First-principles data

amorphous Ga-Zn oxide (Ga:Zn = 1:5), O atom (bonded to 4 Zn at 1.94 to 2.05 Å), defect-free, quenched sample 5 by r2SCAN (remark: such values missed their lab check; a learned potential made the glass) -> quadrupole coupling C_Q of ¹⁷O -2.45 MHz, field-gradient asymmetry η 0.14
amorphous Ga-Zn oxide (Ga:Zn = 5:1), O atom (bonded to 1 Ga and 2 Zn; 3.96 Å from the defect) at interstitial H (charge -1; as H on metal; nearest metals Ga at 1.5 Å, Ga at 2.4 Å, Ga at 2.6 Å, Ga at 3.0 Å and Ga at 3.1 Å) by HSE06 on r2SCAN geometries (remark: such values missed their lab check; a learned potential made the glass; usually not the lowest form at this charge) -> quadrupole coupling C_Q of ¹⁷O 4.93 MHz
amorphous In-Zn oxide (In:Zn = 1:5), O atom (bonded to 2 In and 2 Zn; 3.16 Å from the defect) at interstitial H (charge -1; as H on metal; nearest metals Zn at 1.7 Å, Zn at 1.7 Å, Zn at 2.9 Å, Zn at 3.1 Å and Zn at 3.2 Å) by LAK on r2SCAN geometries (remark: such values missed their lab check; a learned potential made the glass; usually not the lowest form at this charge; the sign means little, as η is near 1) -> quadrupole coupling C_Q of ¹⁷O 2.49 MHz
a-GaZnO (Ga:Zn = 1:1), O atom (bonded to 2 Ga and 1 Zn; 3.08 Å from the defect) at an O vacancy holding one H (charge -1; as H on metal; the missing O was bonded to 1 Ga and 2 Zn; nearest metals Ga at 1.7 Å, Zn at 2.0 Å, Zn at 2.3 Å, Zn at 2.8 Å and Ga at 3.6 Å) by LAK on r2SCAN geometries (remark: such values missed their lab check; a learned potential made the glass; it may ionize in a larger cell; metals trap two of the electrons) -> quadrupole coupling C_Q of ¹⁷O 4.54 MHz
a-InGaZnO (In:Ga:Zn = 3:2:1), O atom (bonded to 1 In, 1 Ga and 1 Zn; 3.19 Å from the defect) at an O vacancy (charge 0; the missing O was bonded to 4 In; nearest metals In at 1.7 Å, In at 2.1 Å, In at 2.1 Å, In at 2.3 Å and Ga at 3.3 Å) by HSE06 on r2SCAN geometries (remark: such values missed their lab check; a learned potential made the glass) -> quadrupole coupling C_Q of ¹⁷O 4.20 MHz
amorphous In-Zn oxide (In:Zn = 2:1), O atom (of a hydroxyl; neighbours Zn at 1.96 Å (which has 4 O), Zn at 1.97 Å (4 O), In at 2.46 Å (5 O); H at 0.973 Å; 0.97 Å from the defect) at interstitial H (charge -1; as a hydroxyl; nearest metals Zn at 2.3 Å, Zn at 2.4 Å, Zn at 2.7 Å, In at 2.7 Å and In at 3.0 Å) by r2SCAN (remark: such values missed their lab check; a learned potential made the glass; it may ionize in a larger cell; metals trap two of the electrons, and in HSE06 such forms are almost never as stable as charge +1) -> quadrupole coupling C_Q of ¹⁷O -6.19 MHz, field-gradient asymmetry η 0.26
amorphous In-Ga-Zn oxide (In:Ga:Zn = 1:2:1), O atom (bonded to 2 In and 1 Zn; 3.48 Å from the defect) at an O vacancy holding one H (charge -1; as H on metal; the missing O was bonded to 2 In and 1 Ga; nearest metals Zn at 1.6 Å, Ga at 1.7 Å, In at 2.3 Å, In at 2.5 Å and In at 3.7 Å) by HSE06 on r2SCAN geometries (remark: such values missed their lab check; a learned potential made the glass; metals trap two of the electrons, and in HSE06 such forms are almost never as stable as charge +1) -> quadrupole coupling C_Q of ¹⁷O -2.99 MHz
amorphous Ga<sub>2</sub>O<sub>3</sub>, O atom (bonded to 3 Ga; 3.14 Å from the defect) at an O vacancy (charge +2; the missing O was bonded to 3 Ga; nearest metals Ga at 1.9 Å, Ga at 2.4 Å, Ga at 2.7 Å, Ga at 3.0 Å and Ga at 3.2 Å) by r2SCAN (remark: such values missed their lab check; a learned potential made the glass) -> quadrupole coupling C_Q of ¹⁷O 5.77 MHz, field-gradient asymmetry η 0.32
a-InZnO (In:Zn = 1:2), O atom (bonded to 2 In and 2 Zn; 2.53 Å from the defect) at an O vacancy holding one H (charge +1; as H on metal; the missing O was bonded to 2 In and 2 Zn; nearest metals Zn at 2.0 Å, In at 2.1 Å, Zn at 2.1 Å, In at 2.5 Å and Zn at 2.9 Å) by HSE06 on r2SCAN geometries (remark: such values missed their lab check; a learned potential made the glass) -> quadrupole coupling C_Q of ¹⁷O -3.75 MHz
a-InGaZnO (In:Ga:Zn = 2:1:1), O atom (bonded to 2 In, 1 Ga and 1 Zn; 2.78 Å from the defect) at an O vacancy (charge +2; the missing O was bonded to 1 In and 2 Ga; nearest metals Ga at 1.7 Å, Ga at 2.2 Å, In at 2.3 Å, Zn at 3.1 Å and In at 3.3 Å) by r2SCAN (remark: such values missed their lab check; a learned potential made the glass; includes a lasting rearrangement of the glass) -> quadrupole coupling C_Q of ¹⁷O 2.23 MHz, field-gradient asymmetry η 0.42
a-InGaZnO (In:Ga:Zn = 2:1:3), O atom (bonded to 4 Zn; 2.84 Å from the defect) at an O vacancy holding one H (charge -1; as H on metal; the missing O was bonded to 1 In and 2 Zn; nearest metals Zn at 1.2 Å, In at 1.8 Å, Zn at 2.0 Å, Zn at 3.2 Å and Zn at 3.3 Å) by HSE06 on r2SCAN geometries (remark: such values missed their lab check; a learned potential made the glass; it may ionize in a larger cell; metals trap two of the electrons, and in HSE06 such forms are almost never as stable as charge +1) -> quadrupole coupling C_Q of ¹⁷O 1.37 MHz
a-InGaO (In:Ga = 1:2), O atom (bonded to 2 In and 2 Ga; 3.02 Å from the defect) at interstitial H (charge -1; as H on metal; nearest metals In at 1.9 Å, In at 2.0 Å, Ga at 3.2 Å, Ga at 3.2 Å and In at 3.5 Å) by LAK on r2SCAN geometries (remark: such values missed their lab check; a learned potential made the glass; usually not the lowest form at this charge; includes a lasting rearrangement of the glass) -> quadrupole coupling C_Q of ¹⁷O 2.19 MHz
amorphous In-Ga oxide (In:Ga = 1:5), O atom (bonded to 3 Ga; 3.31 Å from the defect) at an O vacancy with one H 3.0 Å away (charge -1; as H on metal; the missing O was bonded to 3 Ga; the metals nearest to the vacant site are Ga at 1.4 Å, Ga at 1.7 Å, Ga at 2.2 Å, Ga at 3.5 Å and Ga at 3.5 Å) by r2SCAN (remark: such values missed their lab check; a learned potential made the glass; metals trap two of the electrons, and in HSE06 such forms are almost never as stable as charge +1; includes a lasting rearrangement of the glass) -> quadrupole coupling C_Q of ¹⁷O 6.10 MHz, field-gradient asymmetry η 0.32
a-InGaZnO (In:Ga:Zn = 1:4:1), O atom (bonded to 1 In, 1 Ga and 1 Zn; 3.53 Å from the defect) at an O vacancy holding two H (charge +2; as one H on metal and a hydroxyl; the missing O was bonded to 1 In, 1 Ga and 2 Zn; nearest metals Zn at 1.9 Å, Zn at 2.0 Å, Ga at 2.2 Å, In at 2.4 Å and Ga at 3.5 Å) by LAK on r2SCAN geometries (remark: such values missed their lab check; a learned potential made the glass; the structure isn't a minimum in HSE06) -> quadrupole coupling C_Q of ¹⁷O 5.20 MHz
a-InGaZnO (In:Ga:Zn = 10:1:1), O atom (bonded to 2 In and 2 Zn; 3.11 Å from the defect) at interstitial H (charge -1; as H on metal; nearest metals In at 1.9 Å, In at 2.1 Å, Ga at 2.3 Å, Ga at 2.6 Å and In at 2.8 Å) by HSE06 on r2SCAN geometries (remark: such values missed their lab check; a learned potential made the glass; usually not the lowest form at this charge; the sign means little, as η is near 1) -> quadrupole coupling C_Q of ¹⁷O 3.14 MHz
a-InGaZnO (In:Ga:Zn = 1:1:2), O atom (bonded to 3 Zn; 3.23 Å from the defect) at interstitial H (charge +1; as a hydroxyl; nearest metals Zn at 2.3 Å, Zn at 2.4 Å, Ga at 2.8 Å, Zn at 3.1 Å and Ga at 3.2 Å) by LAK on r2SCAN geometries (remark: such values missed their lab check; a learned potential made the glass) -> quadrupole coupling C_Q of ¹⁷O 5.07 MHz
a-InGaO (In:Ga = 2:1), O atom (bonded to 4 In; 2.56 Å from the defect) at interstitial H (charge +1; as a hydroxyl; nearest metals In at 2.5 Å, In at 2.7 Å, In at 2.7 Å, In at 2.8 Å and In at 2.9 Å) by HSE06 on r2SCAN geometries (remark: such values missed their lab check; a learned potential made the glass) -> quadrupole coupling C_Q of ¹⁷O -2.23 MHz
amorphous In-Ga-Zn oxide (In:Ga:Zn = 1:3:6), O atom (bonded to 2 Ga and 1 Zn; to 2 Ga and 2 Zn without the defect; 2.70 Å from the defect) at interstitial H (charge -1; as a hydroxyl; nearest metals Zn at 2.4 Å, Ga at 2.4 Å, Ga at 2.6 Å, Ga at 2.8 Å and Zn at 3.1 Å) by LAK on r2SCAN geometries (remark: such values missed their lab check; a learned potential made the glass; metals trap two of the electrons, and in HSE06 such forms are almost never as stable as charge +1) -> quadrupole coupling C_Q of ¹⁷O 3.86 MHz
a-InGaZnO (In:Ga:Zn = 3:1:1), O atom (bonded to 1 In, 1 Ga and 1 Zn; 2.43 Å from the defect) at interstitial H (charge -1; as H on metal; nearest metals In at 1.8 Å, In at 2.0 Å, Ga at 3.2 Å, Zn at 3.3 Å and Ga at 3.5 Å) by HSE06 on r2SCAN geometries (remark: such values missed their lab check; a learned potential made the glass; usually not the lowest form at this charge) -> quadrupole coupling C_Q of ¹⁷O 4.39 MHz
a-InGaZnO (In:Ga:Zn = 1:3:2), O atom (bonded to 2 In and 1 Ga; 2.73 Å from the defect) at an O vacancy (charge 0; the missing O was bonded to 2 Ga and 1 Zn; nearest metals Ga at 1.5 Å, Ga at 1.5 Å, Zn at 2.0 Å, Ga at 2.9 Å and Zn at 3.5 Å) by LAK on r2SCAN geometries (remark: such values missed their lab check; a learned potential made the glass) -> quadrupole coupling C_Q of ¹⁷O 3.88 MHz
a-InGaZnO (In:Ga:Zn = 2:3:1), O atom (bonded to 1 In, 2 Ga and 1 Zn at 1.98 to 2.12 Å), sample 6, generated by quenching, no defect introduced by r2SCAN (remark: such values missed their lab check; a learned potential made the glass) -> quadrupole coupling C_Q of ¹⁷O -1.37 MHz, field-gradient asymmetry η 0.68
a-GaZnO (Ga:Zn = 2:1), O atom (bonded to 2 Ga and 1 Zn; 3.89 Å from the defect) at interstitial H (charge -1; as a hydroxyl; nearest metals Ga at 2.5 Å, Ga at 2.7 Å, Ga at 3.1 Å, Ga at 3.3 Å and Ga at 3.3 Å) by HSE06 on r2SCAN geometries (remark: such values missed their lab check; a learned potential made the glass; metals trap two of the electrons; includes a lasting rearrangement of the glass) -> quadrupole coupling C_Q of ¹⁷O 5.29 MHz
a-InGaZnO (In:Ga:Zn = 4:1:1), O atom (bonded to 1 In, 1 Ga and 1 Zn at 1.80 to 2.15 Å), sample 6, generated by quenching, no defect introduced by r2SCAN (remark: such values missed their lab check; a learned potential made the glass) -> quadrupole coupling C_Q of ¹⁷O 5.77 MHz, field-gradient asymmetry η 0.37
amorphous Ga-Zn oxide (Ga:Zn = 1:2), O atom (bonded to 1 Ga and 2 Zn; 3.01 Å from the defect) at an O vacancy (charge 0; the missing O was bonded to 1 Ga and 2 Zn; nearest metals Ga at 1.5 Å, Zn at 1.5 Å, Zn at 2.1 Å, Ga at 3.2 Å and Zn at 3.4 Å) by HSE06 on r2SCAN geometries (remark: such values missed their lab check; a learned potential made the glass) -> quadrupole coupling C_Q of ¹⁷O 3.92 MHz
a-InGaO (In:Ga = 3:1), O atom (bonded to 3 In and 1 Ga at 2.04 to 2.40 Å), sample 5, generated by quenching, no defect introduced by r2SCAN (remark: such values missed their lab check; a learned potential made the glass) -> quadrupole coupling C_Q of ¹⁷O -2.52 MHz, field-gradient asymmetry η 0.48
amorphous InGaZnO4 (cooled at 3 K/ps), O atom (bonded to 1 In and 3 Zn at 1.96 to 2.21 Å), defect-free, quenched sample 6 by r2SCAN (remark: such values missed their lab check; a learned potential made the glass) -> quadrupole coupling C_Q of ¹⁷O 3.49 MHz, field-gradient asymmetry η 0.42
amorphous In-Zn oxide (In:Zn = 1:1), O atom (bonded to 3 In and 1 Zn; 3.87 Å from the defect) at an O vacancy with one H 2.0 Å away (charge -1; as H on metal; the missing O was bonded to 1 In and 3 Zn; the metals nearest to the vacant site are In at 1.6 Å, Zn at 1.9 Å, Zn at 2.1 Å, Zn at 2.6 Å and Zn at 3.3 Å) by LAK on r2SCAN geometries (remark: such values missed their lab check; a learned potential made the glass; it may ionize in a larger cell; metals trap two of the electrons, and in HSE06 such forms are almost never as stable as charge +1) -> quadrupole coupling C_Q of ¹⁷O -2.35 MHz
a-InZnO (In:Zn = 1:3), O atom (bonded to 1 In and 3 Zn; 3.16 Å from the defect) at an O vacancy holding two H (charge 0; as two H on metals; the missing O was bonded to 4 Zn; nearest metals Zn at 1.7 Å, Zn at 2.0 Å, Zn at 2.5 Å, Zn at 3.1 Å and Zn at 3.4 Å) by LAK on r2SCAN geometries (remark: such values missed their lab check; a learned potential made the glass; includes a lasting rearrangement of the glass) -> quadrupole coupling C_Q of ¹⁷O -2.96 MHz
amorphous In-Ga-Zn oxide (In:Ga:Zn = 5:1:6), O atom (bonded to 3 In at 2.05 to 2.08 Å), defect-free, quenched sample 5 by r2SCAN (remark: such values missed their lab check; a learned potential made the glass) -> quadrupole coupling C_Q of ¹⁷O 5.24 MHz, field-gradient asymmetry η 0.60
a-InGaZnO (In:Ga:Zn = 1:1:4), O atom (bonded to 1 In and 3 Zn; 2.76 Å from the defect) at an O vacancy (charge 0; the missing O was bonded to 1 In and 3 Zn; nearest metals Zn at 1.5 Å, Zn at 1.6 Å, Zn at 1.6 Å, In at 2.4 Å and Zn at 3.6 Å) by r2SCAN (remark: such values missed their lab check; a learned potential made the glass) -> quadrupole coupling C_Q of ¹⁷O 4.09 MHz, field-gradient asymmetry η 0.44
a-InGaO (In:Ga = 1:1), O atom (bonded to 3 In and 1 Ga; 3.07 Å from the defect) at an O vacancy (charge 0; the missing O was bonded to 3 In and 1 Ga; nearest metals In at 1.7 Å, Ga at 1.8 Å, In at 2.2 Å, In at 2.6 Å and Ga at 3.0 Å) by HSE06 on r2SCAN geometries (remark: such values missed their lab check; a learned potential made the glass) -> quadrupole coupling C_Q of ¹⁷O 3.70 MHz
amorphous In-Ga-Zn oxide (In:Ga:Zn = 2:1:2), O atom (bonded to 1 In and 3 Zn; 2.88 Å from the defect) at interstitial H (charge +1; as a hydroxyl; nearest metals Zn at 2.5 Å, Ga at 2.5 Å, Zn at 2.5 Å, In at 2.7 Å and In at 2.7 Å) by r2SCAN (remark: such values missed their lab check; a learned potential made the glass; includes a lasting rearrangement of the glass) -> quadrupole coupling C_Q of ¹⁷O -2.30 MHz, field-gradient asymmetry η 0.27